Calculated properties

## clean (110) surface of tungsten, reaction Mo(CO)6 → Mo(CO)6* (between the inhibitors) at a full inhibitor layer of bis(dimethylamino)dimethylsilane (bound by SiMe2(NMe2)2 → SiC4H12N* + C2H6N*; 1.3 per nm²), in-plane cell area 1.48 nm², pressure of the gas 10 Pa
transition-state theory on optB88-vdW//r²SCAN+rVV10 results
remark: not checked against measurements; from a constrained structure, not a true saddle; the inhibitors move aside, over an unknown barrier; the top may be a constrained point on the way into the layer; with estimated vibrations
log10 of the net rate per site in s⁻¹, ignoring competing reactions (150 °C): -2.5
log10 of the net rate per site in s⁻¹, ignoring competing reactions (250 °C): -2.5
log10 of the net rate per site in s⁻¹, ignoring competing reactions (350 °C): -2.4